DFT results

* tetragonal strontium cadmium iron oxide Sr2CdFeO4 in I4/mmm, #139: LAK (remark: doubtful) density of states within about 0.2 eV of the Fermi level 0.095 states/eV per atom, spin polarisation near the Fermi level 32.18 %